bare CoSi2(111) slab whose topmost trilayer is Si–Co–Si, Xe atom (no bond to the surface) of reacted XeF2 (split into Xe (with no bond to the surface) and 2 × F (on Si)), adsorbed at a surface density of 0.91 × 10¹⁴ per cm²; r2SCAN ΔSCF on r2SCAN+rVV10 geometries (remark: not checked against measurements; other products may be lower); work-function-corrected Xe 3d5/2 binding energy shift vs. Xe with 2 bonded F neighbours in XeF2 vapour (Φ of the adsorbate-free surface added) -4.65 eV; initial-state component of the Xe 3d5/2 XPS chemical shift with respect to Xe coordinated by 2 F in gaseous XeF2, after addition of the adsorbate-free substrate's work function -3.13 eV; core-hole relaxation component of the xenon 3d5/2 binding energy shift relative to Xe bonded to 2 F in an isolated XeF2 molecule, vacuum-aligned by adding the work function of the adsorbate-free slab -1.52 eV
Al2O3 (amorphous, 7.2 surface OH per nm²), Xe atom (no bond to the surface) of reacted XeF2 (split into Xe (with no bond to the surface) and 2 × F (on Al)), adsorbed at a surface density of 0.90 × 10¹⁴ per cm²; HSE06 ΔSCF on r2SCAN+rVV10 geometries (remark: not checked against measurements; one small patch, and a learned potential made the glass; the surface is metastable, as it has a lower form; other products may be lower); ΔEB(Xe 3d5/2) relative to Xe bound to 2 F in XeF2(g) -4.12 eV
H_fcc/Ru(0001) at θ_H = 1, Xe atom (no bond to the surface) of reacted XeF2 (split into Xe (with no bond to the surface), F (on Ru) and HF (with H from the slab, with no bond to the surface)), adsorbed at a surface density of 0.99 × 10¹⁴ per cm²; r2SCAN ΔSCF on r2SCAN+rVV10 geometries (remark: not checked against measurements; other products may be lower); work-function-corrected Xe 3d5/2 binding energy shift vs. Xe with 2 bonded F neighbours in XeF2 vapour (Φ of the adsorbate-free surface added) -4.90 eV; initial-state component of the Xe 3d5/2 XPS chemical shift with respect to Xe coordinated by 2 F in gaseous XeF2, after addition of the adsorbate-free substrate's work function -3.58 eV; core-hole relaxation component of the xenon 3d5/2 binding energy shift relative to Xe bonded to 2 F in an isolated XeF2 molecule, vacuum-aligned by adding the work function of the adsorbate-free slab -1.32 eV